{"compound": "ordered PbS0.5Se0.25Te0.25", "space_group": "Pm, monoclinic", "system": "+0.75% equibiaxial strain in (100)", "method": "GGA-PBE", "mean electron mass [electron masses]": 0.28}
{"compound": "cubic lead scandium tantalate", "space_group": "Fm-3m, cubic", "method": "GGA-PBE", "mean electron mass [electron masses]": 0.28}
{"compound": "Ga2CS", "space_group": "R3m, rhombohedral", "method": "vdW-DF2", "mean electron mass [electron masses]": 0.10}
{"compound": "marcasite-type RuAs2", "space_group": "Pnnm", "system": "-0.75% uniaxial strain along [010]", "method": "PBE+SOC", "mean electron mass [electron masses]": 0.78}